First-principles data

HfSiO4 (I41/amd), interstitial Na
functional: r2SCAN
nearest-neighbor Na-O distance (charge state +1): 2.00 Å

the gas-phase dissociative electron attachment e⁻ + Ta(NEt)H3 → Ta(NEt)H2⁻ + H
functional: r2SCAN-D4//ωB97X-D3(BJ)
remark: not checked against measurements; a ground state's spin is unsure
thermochemical onset at 0 K: 2.55 eV

RuAl (Pm-3m), free-standing 1.12 nm thick (111) film, 13 atomic layers, both faces Al-terminated, 300 K, current along [10-1]
functional: PBEsol on rescaled r2SCAN geometries
remark: not checked against measurements
ballistic electrical conductance per unit transverse length: 10.8 G₀/nm
ballistic conductance per unit area: 0.752 ×10¹⁵ S/m²
ballistic conductance per area normalized to the bulk value: 0.549
ratio of electrical conductivity to that of the bulk for a common constant relaxation time: 0.229

(Ta, N) co-substituted perovskite CaTiO$_{3}$ (1 Ta on Ti sites and 1 N on O sites per 8 formula units), lowest-energy configuration found, zero stress, space group P1, pseudocubic axes a ≤ b ≤ c, single-domain response at 0 K and constant strain
functional: LDA
remark: the same calculation in r2SCAN+rVV10 missed its lab check; functionals disagree on how polar it is; the cell is polar, so this may be a frozen ferroelectric's response; r2SCAN+rVV10 overestimates undoped CaTiO3's permittivity
⟨ε$_{s}$⟩: 308
static ε$_{r}$ (E ∥ a): 157
b-axis static dielectric constant: 233
total (ionic + electronic) dielectric constant in the c direction: 530

polar orthorhombic (Pca21) HfO2 with Y on 12.5% of the cation sites and compensating vacancies on 3.12% of the O sites, (001) film at 0% biaxial strain, one quasi-random Hf28Y4O62 cell
functional: r2SCAN+rVV10
mean Bader charge on Y atoms: 2.25 e
mean Bader charge on Hf atoms: 2.72 e
mean Bader charge on O atoms: -1.37 e

CH$_{3}$ on acac-precovered Rh(111) (1.9 acac/nm²), 1.57 nm² cell, acac: acetylacetonate
functional: RPBE//rev-vdW-DF2
remark: the same calculation in rev-vdW-DF2 missed its lab check on clean surfaces
energy of adsorption (negative = exothermic): -1.37 eV

CH$_{3}$CH(ads) → CH$_{3}$C(ads) + H(ads) on the Ru(10$\bar{1}$1) surface
functional: rev-vdW-DF2
remark: not checked against measurements
ΔE of reaction with adsorbates at infinite separation: -0.93 eV

hydrogen-terminated silicon (110) surface with one H atom on each topmost Si, reaction Si-H* + MoO2Cl2 → Si-Cl* + MoHO2Cl, simulation cell cross-section 1.25 nm²
functional: optB88-vdW//r2SCAN+rVV10
remark: not checked against measurements
ΔE, separated reactants → adsorbed products: 0.05 eV
reaction energy including product desorption, relative to the separated reactants: 0.50 eV
desorption energy of the gaseous by-product: 0.45 eV

electron-induced heterolytic cleavage TiH$_{2}$Cl → TiHCl⁺ + H⁻ in the gas phase
functional: CCSD(T)//ωB97X-D3(BJ)
remark: not checked against measurements
thermochemical onset at 0 K: 9.68 eV

clean TiN(100) surface, reaction Mo(C6H6)2 → C12H11Mo* + H* (by C-H scission, on the surface's metal atoms) at a full inhibitor layer of acetylacetone (enol) (bound by Hacac → C5H7O2* + ½ H2; 3.4 per nm²), simulation cell cross-section 1.78 nm²
functional: r2SCAN+rVV10
remark: not checked against measurements; a structure isn't fully relaxed; from a constrained structure, not a true saddle
saddle-point energy relative to the isolated reactants: 4.74 eV
change in transition-state energy due to the inhibitor (inhibited − uninhibited, most favorable site on each): 4.42 eV

a single In adatom on α-cristobalite SiO2(101) with 4.9 single silanols per nm², unreacted with the surface
functional: HSE06+D3(BJ)//r2SCAN+rVV10
remark: the same calculation in r2SCAN+rVV10 missed its lab check
adatom adsorption energy vs. free atom, sign chosen so that positive means bound: 0.76 eV

electron-induced heterolytic cleavage C$_{2}$H$_{5}$F → C$_{2}$H$_{5}$⁺ + F⁻ in the gas phase, parent molecule: fluoroethane
functional: r2SCAN-D4//ωB97X-D3(BJ)
remark: not checked against measurements
thermochemical onset at 0 K: 9.63 eV